First-principles data

formula  symmetry  system  theory  remark  defect formation energy [eV]
orthorhombic Au8Ag3In2  Cmmm, No. 65  neutral antisite Ag on the In sublattice, 26-atom cell, from the pure elements  PET-MAD-S 1.6 (machine-learned potential)  -  0.85
ZrWN  P4/nmm  neutral N vacancy, 24-atom cell, from the pure elements  PBEsol  -  0.25
tetragonal Sc3RuAg2  P4/mmm, No. 123  neutral Ru vacancy defect, 24-atom cell, from the pure elements  r2SCAN  -  2.21
orthorhombic Cu2ZnSnSe2Te2  Fmm2, No. 42  neutral antisite Zn on the Cu sublattice, 32-atom cell, from the pure elements  BEEF-vdW  doubtful: it includes the strain energy of another functional's geometry  -0.21
orthorhombic Zr3N2  Immm, No. 71  neutral Zr vacancy defect (site 1 of 2), 35-atom cell, Zr-rich  r2SCAN  -  3.75
tetragonal Sc2IrO6  P42/mnm, No. 136  neutral interstitial F atom, 36-atom cell, from the pure elements  LDA  doubtful: it includes the strain energy of another functional's geometry  -1.68
tetragonal Sr2Zn3Al4Si  P-4m2, No. 115  neutral Al self-interstitial, 30-atom cell, from the pure elements  PET-MAD-S 1.6 (machine-learned potential)  -  3.25
hexagonal YNi3AlB  P6/mmm, No. 191  neutral antisite Ni on the B sublattice, 36-atom cell, from the pure elements  r2SCAN  -  2.32
cubic Sr8Rh5  Pm-3m, No. 221  neutral Rh vacancy defect (site 3 of 3), 26-atom cell, Sr-rich  PBEsol  -  0.06
tetragonal CaIn6Sn  P4/mmm, No. 123  neutral In vacancy defect (site 2 of 2), 32-atom cell, from the pure elements  HSE06  doubtful: it includes the strain energy of another functional's geometry  0.60
2H-NbTe2  P63/mmc, No. 194  neutral antisite Te on the Nb sublattice, 24-atom cell, Te-rich  vdW-DF-cx  doubtful: it includes the strain energy of another functional's geometry  1.20
orthorhombic ZrNiSi  Pnma, No. 62  neutral Ni self-interstitial, 24-atom cell, from the pure elements  r2SCAN  -  2.28
monoclinic SnSi6  C2/m, No. 12  neutral Si vacancy defect (site 3 of 6), 42-atom cell, Sn-rich  BEEF-vdW  doubtful: it includes the strain energy of another functional's geometry  1.79
trigonal CoPtF6  P-31c, No. 163  neutral Co self-interstitial, 48-atom cell, from the pure elements  r²SCAN+rVV10  doubtful: it includes the strain energy of another functional's geometry  0.62
tetragonal Mg9In2Al  P4/mmm, No. 123  neutral interstitial N atom, 48-atom cell, from the pure elements  MACE-MPA-0 (machine-learned potential)  -  -0.87
rhombohedral CaB2NbO6  R-3, No. 148  neutral Nb vacancy defect, 40-atom cell, from the pure elements  SevenNet-l3i5 (machine-learned potential)  -  5.48
tetragonal Ba3InSe4Cl  I4/mcm, No. 140  neutral Ba vacancy defect (9-fold site), 36-atom cell, from the pure elements  PBEsol+D3  doubtful: it includes the strain energy of another functional's geometry  6.73
CuAlSnSe4  Imma  neutral Se vacancy (next to 2 Al, 1 Cu and 1 Sn), 28-atom cell, from the pure elements  LDA  doubtful: it includes the strain energy of another functional's geometry  1.74
trigonal Co2Ga3  P-3m1, No. 164  neutral Ga self-interstitial, 30-atom cell, Ga-rich  SevenNet-0 (machine-learned potential)  -  0.60
Ni3AuSb8  R-3  neutral Sb-on-Ni antisite, 48-atom cell, from the pure elements  HSE06  doubtful: it includes the strain energy of another functional's geometry  1.63
tetragonal Si9C  I-4, No. 82  neutral interstitial H atom, 30-atom cell, Si-rich  r2SCAN  -  1.71
orthorhombic InAl3AsSb3  Amm2, No. 38  neutral antisite Al on the In sublattice, 32-atom cell, from the pure elements  rMS-RPBEl  doubtful: it includes the strain energy of another functional's geometry  -0.31
trigonal AuCuInSn3  P3m1, No. 156  neutral Au vacancy defect (next to 1 Au, 1 In and 6 Sn), 36-atom cell, from the pure elements  r2SCAN  -  0.68
trigonal Ta4Nb2C3  P3m1, No. 156  neutral interstitial B atom, 36-atom cell, from the pure elements  SCAN+rVV10  doubtful: it includes the strain energy of another functional's geometry  -0.35
tetragonal Nb2IrRh  P4/mmm, No. 123  neutral antisite Nb on the Ir sublattice, 32-atom cell, from the pure elements  PBEsol  -  1.89
Sr2TeBr2  P-3m1  neutral Br vacancy, 30-atom cell, from the pure elements  r²SCAN+D3(BJ)  -  4.38
tetragonal Ca2AgGa3Al4  P-4m2, No. 115  neutral Ca self-interstitial, 30-atom cell, from the pure elements  HSE06  doubtful: it includes the strain energy of another functional's geometry  3.15
rhombohedral Mg4Au2Zn  R-3m, No. 166  neutral Mg vacancy defect (13-fold site), 28-atom cell, from the pure elements  PBEsol  -  1.26
rhombohedral SiGe  R3, No. 146  neutral Si vacancy defect (next to 2 Ge and 2 Si), 32-atom cell, Si-rich  PBEsol  -  1.22
hexagonal Ti4SbN2S  P-6m2, No. 187  neutral Sb vacancy defect, 32-atom cell, from the pure elements  vdW-DF3-opt1  doubtful: it includes the strain energy of another functional's geometry  1.55
trigonal Cd3Hg3S4Te2  P3m1, No. 156  neutral S vacancy defect (site 1 of 4), 48-atom cell, from the pure elements  PBEsol  doubtful: it includes the strain energy of another functional's geometry  3.28
monoclinic In4Al4As3Sb5  Cm, No. 8  neutral antisite As on the Al sublattice (next to 1 As and 3 Sb), 32-atom cell, from the pure elements  r2SCAN  -  1.89